{"compound": "reaction MoBr4* + SiCl3* → MoBr3* + SiBrCl3* on Mo/Si-terminated tetragonal MoSi2(110)", "method": "optB88-vdW//rev-vdW-DF2", "remark": "the same calculation in rev-vdW-DF2 missed its lab check; close to its periodic image, so may depend on the cell's size; a much lower path may exist", "barrier height from the separately adsorbed reactants [eV]": 1.32}
{"compound": "non-crystalline InGaZnO₄ formed by cooling at 270 kelvin per picosecond", "system": "Zn atom (bonded to 4 O; to 5 O without the defect; 2.57 Å from the defect) at interstitial H (charge -1; as a hydroxyl; nearest metals Ga at 2.4 Å, In at 2.5 Å, Zn at 2.6 Å, In at 2.7 Å and Zn at 2.7 Å)", "method": "LAK on r2SCAN geometries", "remark": "such values missed their lab check; a learned potential made the glass; it may ionize in a larger cell; metals trap two of the electrons, and in HSE06 such forms are almost never as stable as charge +1; includes a lasting rearrangement of the glass", "⁶⁷Zn quadrupole coupling constant (C_Q) [MHz]": 38.5}
{"compound": "O at the Σ13 (431) symmetric tilt grain boundary about [1̄11] in fcc Cu", "system": "one solute atom per 0.98 nm²", "method": "DFT (r2SCAN)", "remark": "not checked against measurements", "free surface segregation energy E_seg (bulk Cu interstitial reference, most stable site on either fracture surface, exothermic negative) [eV]": -2.08}
{"compound": "amorphous InGaZnO_x (In/Ga/Zn molar ratio 5/1/6)", "system": "Zn atom (bonded to 4 O at 1.95 to 1.99 Å), defect-free, quenched sample 4", "method": "LAK on r2SCAN geometries", "remark": "such values missed their lab check; a learned potential made the glass; the sign means little, as η is near 1", "⁶⁷Zn quadrupole coupling constant (C_Q) [MHz]": 13.6}
{"compound": "bare W(110)", "system": "Cl atom (bonded to 3 W of the surface; one of 4 alike) of the adsorbed product of the step MoCl3* → MoCl2* + Cl* (earlier: MoCl5 dissociates at its bond to Cl, then the fragment gives Cl to the face), coverage 0.88 per nm²", "method": "RPBE ΔSCF on r2SCAN+rVV10 geometries", "remark": "its lab check passed, but had no case like this; one Cl had left the Mo atom beforehand, which the equation doesn't show; the product may have lower forms", "Cl 2p3/2 core-level binding energy (CLBE, Fermi-level reference, aligned to one measured peak) [eV]": 199.49}
{"compound": "aqueous-phase ligand exchange [Mg(H₂O)₆]²⁺ + SO₄²⁻ → [Mg(SO₄)(H₂O)₅] + H₂O", "system": "ligand, in any protonation state: sulfate", "method": "ωB97M-V/C-PCM//B3LYP-D4 with no outer waters", "remark": "the same calculation in ωB97M-V/SMD missed its lab check", "log K for binding at 25 °C": 14.6}
{"compound": "amorphous InGaZnO_x (In/Ga/Zn molar ratio 1/3/6)", "system": "Zn atom (bonded to 4 O; 3.07 Å from the defect) at an O vacancy holding two H (charge +2; as one H on metal and a hydroxyl; the missing O was bonded to 1 In, 1 Ga and 2 Zn; nearest metals Ga at 1.9 Å, Zn at 2.0 Å, Zn at 2.2 Å, In at 3.1 Å and Ga at 3.5 Å)", "method": "DFT (r2SCAN)", "remark": "such values missed their lab check; a learned potential made the glass", "⁶⁷Zn quadrupole coupling constant (C_Q) [MHz]": -14.3, "quadrupolar asymmetry parameter ηQ": 0.06}
{"compound": "surface reaction AlHCl* → AlH* + Cl* on the Al-terminated γ-TiAl(110) surface", "method": "harmonic transition-state theory on r2SCAN+rVV10//rev-vdW-DF2", "remark": "the same calculation in rev-vdW-DF2 missed its lab check on barriers; the slab's lower magnetic state isn't used", "log10 k_fwd (s⁻¹) at 200 °C": 9.3, "log10 k_fwd (s⁻¹) at 300 °C": 9.9, "log10 k_fwd (s⁻¹) at 400 °C": 10.3, "log10 of the backward rate constant in site⁻¹ s⁻¹ at 300 °C and unit coverages": 11.6}
{"compound": "F absorbed interstitially just under the (111) surface of Al", "system": "2.0 F atoms/nm², most stable site 2.15 to 4.3 Å deep", "method": "rev-vdW-DF2", "lowest of the three vibrational frequencies of F (host atoms fixed) [cm⁻¹]": 176, "F local vibrational mode (LVM) frequency, middle of three, host frozen [cm⁻¹]": 183, "highest of the three F normal-mode frequencies in a rigid host [cm⁻¹]": 189}
{"compound": "Al-terminated CsCl-type NiAl(100) with an ordered adlayer of one O atom per primitive surface cell", "system": "primitive surface cell", "method": "PBEsol + Boltzmann transport", "remark": "the same calculation in r2SCAN missed its lab check on pure metals; the layer's order was imposed; the layer has no moiré or disorder to scatter from", "surface diffuseness 1 − p (0 = fully specular)": 0.349, "Δρ·d per surface, thick-film limit [μΩ cm nm]": 4.00}
{"compound": "CuInP2S6-type monolayer of CuInP2Se6", "system": "uniform polarization reversal at fixed lattice", "method": "DFT (r2SCAN)", "remark": "not checked against measurements", "switching barrier [meV per 10-atom cell]": 159.54}
{"compound": "the gas-phase dissociation BCl2(O2CH) → BCl2 + O2CH", "method": "B2GP-PLYP-D3(BJ)//ωB97X-D3(BJ)", "remark": "not checked against measurements", "D_0 [eV]": 5.70}
{"compound": "thermal atomic layer deposition of iridium on the Ir(111) surface from Ir(Me-amd)(CO)₂ and H₂O₂", "system": "doses: 10 Pa for 2 s then 100 Pa for 10 s, with 5 s purges, Me-amd: N,N'-dimethylacetamidinate", "method": "a mean-field microkinetic model on rev-vdW-DF2 (worse than guessing on published processes)", "remark": "this model missed its lab check; the model has no sink for the precursor's carbon, so any that stays limits growth; rests on which adsorbates are assumed to crowd each other; the precursor may go on decomposing, so the real window may end far lower; the film may be impure; by-products leave only because the model's crowding weakens their binding", "lower limit of the ALD temperature window (scanned from 50 to 400 °C) [°C]": 225}
{"compound": "amorphous InGaZnO_x (In/Ga/Zn molar ratio 10/1/1)", "system": "In atom (with a share of the trapped electrons; neighbours O at 2.14, 2.18, 2.39 and 2.49 Å; nearest metal In at 3.20 Å; 1.79 Å from the defect) at an O vacancy (charge 0; the missing O was bonded to 3 In; nearest metals In at 1.8 Å, In at 1.8 Å, In at 3.0 Å, In at 3.2 Å and In at 3.5 Å)", "method": "LAK on r2SCAN geometries", "remark": "such values missed their lab check, which had only other elements; a learned potential made the glass; the sign means little, as η is near 1", "C_Q(¹¹⁵In) [MHz]": -252, "quadrupolar asymmetry parameter ηQ": 0.91}
{"compound": "gas-phase dissociation BHMeCl → BHCl + CH3", "method": "ωB97M-V//ωB97X-D3(BJ)", "remark": "not checked against measurements", "D_0 [eV]": 4.59}
{"compound": "reactant-side complex (gas-phase ligand exchange, MoCl₄ + AlH(CH₃)₂ → MoHCl₃ + Al(CH₃)₂Cl)", "system": "triplet", "method": "PW6B95-D3(BJ)//ωB97X-D3(BJ)", "remark": "not checked against measurements", "enthalpy relative to the separated reactants at 298 K [kJ mol⁻¹]": -52.5}
{"compound": "reaction of the F⁻ anion with SiF₃–SnH₃ (model compound for SiGeSn) that cleaves the Si–Sn linkage in water", "system": "3 further explicit waters, etchant at 1 mol/L, associative path", "method": "ωB97M-V/SMD//B3LYP-D4", "remark": "this method missed its lab check; rough, as its top isn't a saddle", "Gibbs free energy of activation ΔG‡ at 25 °C for the greatest climb from the reactants or any previously reached minimum [kJ mol⁻¹]": 28.2, "common logarithm of the transition-state theory (TST) rate per bond per second in 1 molar etchant at 25 °C": 7.9, "log10 of the bimolecular Eyring rate constant per bond (L mol⁻¹ s⁻¹, 25 °C, dilute limit)": 7.9}
{"compound": "the reaction CH3CH2CH2* → CH3CH2CH* + H* on Ni-terminated δ-Ni2Si(100) (axes b < a < c)", "method": "RPBE//rev-vdW-DF2", "remark": "not checked against measurements", "ΔE_rxn (species adsorbed separately) [eV]": 0.40}
{"compound": "EtOH adsorbed on amorphous Si3N4 with 4.3 NH2 and 4.3 NH per nm²", "system": "coverage 0.86 per nm², intact", "method": "r2SCAN+rVV10", "remark": "one small patch, and a learned potential made the glass; the surface is metastable, as it has a lower form", "deformation energy of the substrate [eV]": 0.07, "adsorbate preparation energy [eV]": 0.03, "interaction energy of adsorbate and substrate frozen in their adsorbed geometries [eV]": -0.94, "nonlocal dispersion contribution to the adsorption energy [eV]": -0.25}
{"compound": "Si(001)–Si₄O₅N₂ interface", "system": "Si atom (bonded to 1 F at 1.64 Å and 3 Si at 2.32 to 2.37 Å; bonded to the added F; 1.0 Å into the Si from the interface) at a Si dangling bond (backed by three Si, a centre of the Pb family) with added F (charge 0; 0.9 Å into the Si from the interface) in a stack", "method": "hybrid DFT (HSE06)", "remark": "one small model of the interface", "q_Si (IAO, ground state) [e]": 0.49}
{"compound": "gas-phase reaction VCl3(OSiMe3) → VCl3 + OSiMe3", "method": "a collision-limit estimate on r2SCAN-D4//PBE0-D3(BJ)", "remark": "not checked against measurements", "maximum possible log10 k∞ at 200 °C, k∞ in s⁻¹": -25.5, "maximum possible log10 k∞ at 300 °C, k∞ in s⁻¹": -17.7, "maximum possible log10 k∞ at 400 °C, k∞ in s⁻¹": -12.2}
{"compound": "freestanding (100)-oriented film of θ-phase Al₂O₃ (C2/m, 6 cation layers thick)", "system": "indexed on a 11.8 × 2.9 × 5.6 Å cell, at -2% biaxial strain, bare", "method": "one-shot HSE06 on r2SCAN+rVV10 orbitals and geometries", "remark": "this method missed its lab check; the k-mesh can miss a band edge", "bulk-referenced ionization potential (average of the two surfaces) [eV]": 7.98}
{"compound": "am-SiO₂ with a surface OH concentration of 4.1 per nm²", "system": "C atom (in a molecule with no bond to the surface; bonded to H, 2 C and Ru; C-C 1.43 to 1.52 Å, C-Ru 2.18 Å; one of 4 alike) of intact adsorbed (benzene)(1,3-cyclohexadiene)ruthenium, coverage 0.69 per nm²", "method": "r2SCAN+rVV10", "remark": "one small patch, and a learned potential made the glass; the surface is metastable, as it has a lower form", "C–H bond length [angstrom]": 1.09, "vertical distance above the highest heavy atom of the adsorbate-free surface [angstrom]": 2.4}
{"compound": "single V atom on freestanding pristine monolayer 1H-MoSe₂", "system": "where it lands, in a periodic sheet of 81 atoms", "method": "HSE06+rVV10 on r2SCAN+rVV10 geometries", "HOMO energy relative to the vacuum level on the atom's side [eV]": -4.31, "LUMO energy relative to the vacuum level on the atom's side [eV]": -3.57}